Simulation summary

| Compound | Case | Theory | Remark | Result |
|---|---|---|---|---|
| O DB (two Hf backbonds) + H near the a-HfO$_2$/ML-MoS$_2$ interface | 1.2 Å from interface 1 on the amorphous HfO$_2$ side | r2SCAN+rVV10 | one site in one model; a lower structure may be missing; not checked against measurements | passivation energy relative to molecular H$_2$, E$_F$ at mid-gap of single-layer MoS$_2$, negative when exothermic -1.68 eV |
| an O vacancy with added 2 H near the interface of amorphous SiO2 on amorphous InGaZnO4 | 5.6 Å into the amorphous SiO2 from interface 1 | DFT-r2SCAN | one site in one model; includes a wider rearrangement of the stack; an unsure charge correction; the passivant doesn't stay bonded at the defect; not checked against measurements | ΔE$_{pass}$ relative to H$_2$ molecules, E$_F$ at mid-gap of a-InGaZnO$_4$ (negative = exothermic) -1.48 eV |
| ordinary As-As bond with 2 additional hydrogen atoms close to the interface between an Al$_2$O$_3$ overlayer and As-terminated GaAs(001) | d = 1.0 Å into GaAs, interface 1: upper As-term. GaAs(001)/Al$_2$O$_3$ | DFT-r2SCAN | one site in one model; not checked against measurements | energy of reaction for passivation, with the atomic chemical potential fixed by H$_2$ molecules and E$_F$ at the centre of the GaAs band gap (negative if energy is released) 0.11 eV |
| near-interface V_O–H complex for SiO$_2$ on Si$_{0.75}$Ge$_{0.25}$(110) pseudomorphically strained to Si | 0.3 Å from interface 1 on the amorphous SiO$_2$ side | DFT-HSE06 | one site in one model; not checked against measurements | energy of reaction for passivation, with the atomic chemical potential fixed by H$_2$ molecules and E$_F$ at the centre of the Si$_{0.75}$Ge$_{0.25}$ band gap (negative if energy is released) 0.81 eV |
| a Ge dangling bond (backed by three Ge) with added H near the interface of SiO2 on Ge(001) | 1.0 Å into the Ge from interface 2 | DFT-HSE06 | one site in one model; a lower structure may be missing; not checked against measurements | E(products) − E(reactants) for passivation by atom exchange with molecular H$_2$, with ε$_F$ at germanium midgap -0.42 eV |
| N dangling bond (backed by two Si) with added H near the interface of Si$_3$N$_4$ on the polar faces of GaN | Si$_3$N$_4$/GaN interface #1 (Ga-polar, (0001)), 2.7 Å on the amorphous Si$_3$N$_4$ side | HISS | one site in one model; a lower structure may be missing; not checked against measurements | energy of reaction for passivation, with the atomic chemical potential fixed by H$_2$ molecules and E$_F$ at the centre of the GaN band gap (negative if energy is released) -2.31 eV |
| N vacancy complexed with H near the interface of coherently strained Al$_{0.25}$Ga$_{0.75}$N on GaN(0001) | 1.6 Å into the Al0.25Ga0.75N from interface 2, the N face, (000-1), of GaN against Al0.25Ga0.75N | HISS | one site in one model; the passivant doesn't stay bonded at the defect; not checked against measurements | energy of reaction for passivation, with the atomic chemical potential fixed by H$_2$ molecules and E$_F$ at the centre of the GaN band gap (negative if energy is released) -0.07 eV |
| nitrogen substituting for silicon with added hydrogen close to the interface between Si$_3$N$_4$ and Si(001) | z = 2.1 Å into Si, with z = 0 at interface 1 | HISS | one site in one model; includes a wider rearrangement of the stack; not checked against measurements | E(products) − E(reactants) for passivation by atom exchange with molecular H$_2$, with ε$_F$ at silicon midgap -1.42 eV |
| (V_O + 2H) defect near the interface of Al$_2$O$_3$ with the GaN(0001) substrate | Al$_2$O$_3$/GaN interface #1 (Ga-polar, (0001)), 1.1 Å on the amorphous Al$_2$O$_3$ side | HISS | one site in one model; includes a wider rearrangement of the stack; a lower structure may be missing; not checked against measurements | energy of reaction for passivation, with the atomic chemical potential fixed by H$_2$ molecules and E$_F$ at the centre of the GaN band gap (negative if energy is released) -0.44 eV |
| (V_O + 2H) defect near the interface of Al$_2$O$_3$ with the In$_{0.5}$Ga$_{0.5}$As(110) substrate | in a-Al$_2$O$_3$, 0.3 Å from In$_{0.5}$Ga$_{0.5}$As/Al$_2$O$_3$ interface 1 at the top In$_{0.5}$Ga$_{0.5}$As(110) surface | DFT-r2SCAN | one site in one model; includes a wider rearrangement of the stack; not checked against measurements | energy of reaction for passivation, with the atomic chemical potential fixed by H$_2$ molecules and E$_F$ at the centre of the In$_{0.5}$Ga$_{0.5}$As band gap (negative if energy is released) 0.22 eV |
| nitrogen dangling bond with two Si neighbours and one Al neighbour plus an added H atom, near the interface of Si$_3$N$_4$ grown on the polar faces of Al$_{0.25}$Ga$_{0.75}$N | 1.1 Å into a-Si$_3$N$_4$ from interface 1, where Si$_3$N$_4$ meets the metal-polar (0001) face of Al$_{0.25}$Ga$_{0.75}$N | DFT-r2SCAN | one site in one model; a lower structure may be missing; not checked against measurements | energy of reaction for passivation, with the atomic chemical potential fixed by H$_2$ molecules and E$_F$ at the centre of the Al$_{0.25}$Ga$_{0.75}$N band gap (negative if energy is released) -1.27 eV |